Calculated properties

Interstitial tungsten (W$_{i}$) in wurtzite gallium nitride (charge +2, spin 1, about Cs symmetry, nucleus: W with 4 N at 1.96 to 2.54 Å and 1 Ga at 2.38 Å, part of the defect and with the most spin) was studied in PBEsol on HSE06 geometries, where its Voronoi spin population of the atom equals 1.321 electrons.

Within HSE06, an yttrium–aluminum defect pair (Y$_{La}$–Al$_{La}$) in hexagonal lanthanum oxide (charge -1, spin 1/2, about Cs symmetry, nucleus: La with 7 O at 2.34 to 2.74 Å, 3.98 Å from the atom with the most spin, mean of 2 alike) is found to have a Voronoi spin population of the atom of 0.005 electrons, a d-orbital spin population in the atom's PAW sphere of 0.003 electrons and a f-orbital spin population in the atom's PAW sphere of 0.002 electrons.

Substitutional cobalt (Co$_{Ge}$) in germanium-I (at the measured lattice, charge -1, spin 1, about C3v symmetry, nucleus: Co with 4 Ge at 2.36 to 2.39 Å, part of the defect and with the most spin) was studied in r²SCAN on HSE06 geometries (remark: sensitive to the k-mesh), where its Voronoi spin population of the atom equals 1.894 electrons.

Si on As's site next to Zn on Ga's site in zinc-blende GaAs in F-43m (charge -1, spin 1/2, about C3v symmetry, nucleus: Ga with 4 As at 2.45 to 2.46 Å, 6.14 Å from the atom with the most spin, mean of 3 alike) was studied in PBEsol on HSE06 geometries, where its Voronoi spin population of the atom equals 0.007 electrons.